We ran DFT (PBE) on CoFe$_3$Ni$_5$Pt$_3$ (Pmm2) (-1.5% (001) biaxial strain) and found that its longest Fe–X distance (X = first-shell neighbor) is 2.703 angstrom and its out-of-plane strain normal to (001) is 1.712 %. We ran PBE+U on BaCr$_2$O$_7$Sr$_2$ (I4/mmm) and found that its volume per atom is 13 Å^3/atom. When rocksalt PY is calculated with DFT (PBE), the DOS within ~0.2 eV of E$_F$ is 0.106 states/eV per atom, the orientationally averaged unscreened plasma frequency is 2.232 eV and the directionally averaged resistivity–mean free path product is 66.23 10⁻¹⁶ Ω m². We ran PET-OMat-S (machine-learned potential) on Au5Pd3Sn8 (P-3m1) (remark: without LO-TO splitting) and found that its maximum zone-center phonon frequency (no LO-TO splitting) is 178 cm⁻¹. When Mn2Ti2O7 (C2/m) is calculated with PBE+U, the heat of formation is -2.7 eV atom⁻¹. When Ni2Al (P-3m1) (+4.5% uniaxial strain along [11-20], other dimensions held) is calculated with EAM (force field), the E$_{strain}$ is 20.14 meV atom⁻¹ and the axial stress under uniaxial loading (tensile positive) is 12.35 GPa. When GeSi$_4$Sn$_5$ (R3m) (+2% (11$\bar{2}$0) biaxial strain) is calculated with GFN1-xTB (tight binding), the E$_{strain}$ is 5.570 meV atom⁻¹ and the average in-plane stress (tensile positive) is 1.644 GPa. When AsCd$_4$Cu$_4$P$_3$ (P$\bar{4}$3m) (same cell size and shape as Cu$_4$Zn$_4$AsP$_3$) is calculated with DFT (r2SCAN), the calculated electronic band gap is 0.0 eV. When MoCrS4 (P-6m2) (-1.2% biaxial strain in the (0001) plane) is calculated with r²SCAN+rVV10, the calculated electronic band gap is 0.4 eV. When Ca$_2$O$_6$TaZr (P4/mmm) is calculated with DFT (PBEsol), the heat of formation is -3.0 eV atom⁻¹. We ran DFT (PBE) on C$_4$Nb$_2$TaV (R3m) (uniaxial [0001] strain of +1%) and found that its average strain perpendicular to the loading direction is -0.251 %. We ran DFT (PBE) on PbTiS3 (Amm2) and found that its a-axis length is 4.689 angstrom, its unit cell dimension b is 6.802 angstrom, its unit-cell edge length c is 7.420 angstrom, its D$_{calc}$ is 4.929 g/cc and its mean nearest-neighbour distance is 2.377 angstrom. Experimentally, PbTiS3 (tetragonal) has a density of 5.74 g/cm³ (calculated from X-ray cell). When B2 MoW (relaxed from P4/mmm) is calculated with PET-OMat-S (machine-learned potential), the bulk modulus B is 273 GPa. When KLaNbO$_6$Ru (F$\bar{4}$3m) is calculated with SevenNet-l3i5 (machine-learned potential), the volume per atom is 13 Å^3/atom. We ran DFT (r2SCAN) on BiLuNi (F$\bar{4}$3m) (same cell size and shape as LuNiSb) and found that its largest atomic spin magnetic moment is 0.000 μB. When F$_4$GaNa (R$\bar{3}$m) is calculated with PET-MAD-S 1.6 (machine-learned potential), the heat of formation is -2.8 eV atom⁻¹. When Cl$_4$CuIn (P2/m) is calculated with DFT (LDA), the volume per atom is 21 Å^3/atom. When MoW$_2$ (Fmmm) is calculated with DFT (PBEsol), the volume per atom is 16 Å^3/atom. When Ba$_2$CaO$_6$W (I4/m) (-4.5% (110) biaxial strain) is calculated with DFT (PBEsol) (remark: doubtful), the directionally averaged hole effective mass (harmonic mean) is 2.726 mₑ. We ran RPBE on AgAlGa (R$\bar{3}$m) (remark: doubtful: it includes the strain energy of another functional's geometry) and found that its heat of formation is 0.1 eV atom⁻¹. We ran DFT (PBE) on LiO$_3$Ta (R$\bar{3}$) (R3 site ordering, fraction of unlike pairs = 57%) and found that its energy relative to the R3c ordering is 128.4 meV atom⁻¹. We ran optB88-vdW on BaCaHfTiO6 (I-4) (at 7.5 GPa) and found that its calculated electronic band gap is 3.0 eV. We ran MACE-MPA-0 (machine-learned potential) on MnVS4 (Cmmm) (remark: without LO-TO splitting) and found that its maximum zone-center phonon frequency (no LO-TO splitting) is 350 cm⁻¹. We ran DFT (LDA) on AlB$_5$N$_6$ (R32) (remark: doubtful) and found that its conduction-band effective mass is 1.00 mₑ.